First-principles data

Task: estimate the SCAN result for Mg3Y3IrSi2 (P-62m) (remark: doubtful: it includes the strain energy of another functional's geometry).
Answer: ΔH_f -0.75 eV per atom

Task: estimate the r2SCAN result for Nb2CN (P3m1, trigonal).
Answer: ΔH_f -0.48 eV per atom

Task: estimate the PBEsol result for ordered Sr2LaAl0.5In0.5O (I4/mmm, tetragonal).
Answer: ΔH_f -1.30 eV per atom

Task: estimate the LDA result for SrInGeH (P3m1, trigonal).
Answer: ΔH_f -0.50 eV per atom